Calculated properties

We ran transition-state theory with Eckart tunneling on r2SCAN-D4//ωB97X-D3(BJ) on the gas-phase protolysis Sn(CH3)4 + CH3CH2OH → Sn(CH3CH2O)(CH3)3 + CH4 (remark: the same calculation in ωB97M-V missed its lab check on rates) and found that its log10 of the high-pressure-limit rate constant (cm³ molecule⁻¹ s⁻¹) at 100 °C is -29.7, its log10 of the high-pressure-limit rate constant (cm³ molecule⁻¹ s⁻¹) at 200 °C is -26.5, its log10 of the high-pressure-limit rate constant (cm³ molecule⁻¹ s⁻¹) at 300 °C is -24.3 and its log10 of the high-pressure-limit rate constant (cm³ molecule⁻¹ s⁻¹) at 400 °C is -22.7.

When the gas-phase ligand exchange via proton transfer HfCl4 + CH3C(O)OH → Hf(CH3C(O)O)Cl3 + HCl is calculated with transition-state theory with Eckart tunneling on PBE0-D3(BJ)//ωB97X-D3(BJ) (remark: the same calculation in ωB97M-V missed its lab check on rates; overstated, as the saddle lies below the reactants), the log10 of the high-pressure-limit rate constant (cm³ molecule⁻¹ s⁻¹) at 100 °C is -13.8, the log10 of the high-pressure-limit rate constant (cm³ molecule⁻¹ s⁻¹) at 200 °C is -13.9, the log10 of the high-pressure-limit rate constant (cm³ molecule⁻¹ s⁻¹) at 300 °C is -14.0 and the log10 of the high-pressure-limit rate constant (cm³ molecule⁻¹ s⁻¹) at 400 °C is -14.0.